BEEF-vdW gives GaIn4AsSb4(010) surface (Imm2) (9.0-Å-thick slab) an E_vac − E_VBM of 4.74 eV.
r²SCAN predicts that the point defect Sc_Ca (site 1 of 3) in breyite (CaSiO3) (site fraction 1/6) has a M_tot per cell of 0.944 μ_B and a largest local magnetic moment (spin contribution) of 0.598 μ_B.
GGA-PBEsol predicts that Pb6Ca4As6O24BrCl (P-3) has a ρ_calc of 6.067 g/cm^3, a mean NN distance of 1.933 Å, a cell length a of 10.24 Å, a cell length c of 7.085 Å, an average bond length from Cl to its 14 closest atoms of 3.276 Å and an average bond length from Br to its 14 closest atoms of 3.333 Å.
SevenNet-l3i5 (machine-learned potential) gives VTiN (P21/c) a lowest zone-center optical phonon frequency (negative if imaginary) of 139.9 cm-1.
r²SCAN gives Ir(0001) surface (R-3m) (13.3-Å-thick slab) an electronic DOS in a window of about ±0.2 eV centered on the Fermi energy of 1.147 states/eV per atom.
r²SCAN gives Fe4PtPd (P2/m) a magnetic moment per atom of 2.07 μB/atom.
r²SCAN predicts that InSc4N3 (P63/mmc) has an electronic DOS in a window of about ±0.4 eV centered on the Fermi energy of 0.248 states/eV per atom.
PET-OMat-S (machine-learned potential) gives CoIrSrB2(100) surface (I-4m2) (3.7-Å-thick slab) a surface energy γ of 1.78 J/m^2.
r²SCAN gives In6PAs2Sb3 (P3m1) a cell length a of 4.453 Å and a cell length c of 21.89 Å.
r2SCAN+SOC predicts that a neutral Pt-on-Ca antisite in CaPt2Ga2 (P4/nmm) (30-atom cell, from the pure elements) (remark: doubtful: it includes the strain energy of another functional's geometry) has a formation enthalpy of 3.21 eV.
DFT-LDA gives the point defect Hf_Nb (6-fold site) in Nb2Ba2O7 (Cmc21) (site fraction 1/8) a calculated widest DOS gap near the Fermi level EF of 2.310 eV and a calculated energy gap between occupied and unoccupied states of 0.000 eV.
sX-LDA predicts that InAl7Hg2Sb8Te2 (Pm) has a calculated band gap of 1.01 eV.
PET-OMat-S (machine-learned potential) predicts that a neutral Ni vacancy in VNi (P4/nmm) (32-atom cell, Ni-rich) has a formation enthalpy of 1.67 eV.
r2SCAN+SOC gives the point defect Pb_Ag in InAu2AgSb2 (P-4m2) (site fraction 1/4) an electronic DOS in a window of about ±0.4 eV centered on the Fermi energy of 0.339 states/eV per atom.
r²SCAN predicts that the point defect C_P (next to 3 Mo and 3 Ta) in Mo2WTaP4 (P3m1) (site fraction 1/16) has an electronic DOS in a window of about ±0.4 eV centered on the Fermi energy of 0.370 states/eV per atom.
HSE gives the (001) surface of Hf2IrPd (C2/m) (19.9 Å film) an electronic DOS in a window of about ±0.2 eV centered on the Fermi energy of 0.498 states/eV per atom.
PBEsol+DMFT predicts that substitutional vanadium on the tantalum site in hexagonal Ta2N (P-31m) (site fraction 1/18) has a max. long-lived d moment (PM state) of 0.277 μ_B and a largest instantaneous d-shell moment m_inst of 1.833 μ_B.
PBEsol+DMFT predicts that CrMnBa2P4O14 (P1) has a max. long-lived d moment (PM state) of 4.871 μ_B and a largest instantaneous d-shell moment m_inst of 4.884 μ_B.
GGA-PBEsol gives a neutral Sn-on-As antisite in Ba2GaSnAs (P-1) (30-atom cell, from the pure elements) a formation enthalpy of 1.87 eV.
PBEsol+D3 gives Li2PbS2Se (Cmc21) (remark: doubtful) an average electron effective mass of 0.72 m_e.
PET-MAD-S 1.6 (machine-learned potential) gives TiNbMo4Ru2 (R-3m) a formation enthalpy of 0.02 eV per atom.
r2SCAN0 gives Ga3AlP2NAs (Pm) (remark: doubtful: it includes the strain energy of another functional's geometry) a mixing energy relative to Ga3AlP3As and Ga3AlN3As in the Pm structure of 124.7 meV/atom.
r²SCAN gives Ca substituting for La in La4Sn3 (I-43d) (12.5% Ca) a cell length a of 9.820 Å, an average nearest-neighbor distance at the 9-coordinate dopant site of 3.536 Å and a lattice volume change on a per-atom basis of -0.836 %.
SOGGA predicts that TiZr2HfO8(100) surface (Imm2) (10.1-Å-thick slab) (remark: doubtful: a label or description may not fit the structure that was computed) has a calculated lowest direct bandgap of 1.801 eV.